Simulation summary

Q: What does RPBE on rescaled r²SCAN geometries give for the Ru_Cu-N_i pair in Cu [No. 225] (108-site supercell, pair separation 1.86 Å, 4 common host neighbors, N coordinated by 5 Cu) (remark: not checked against measurements)?
A: The Eb (positive if bound) is 0.648 eV.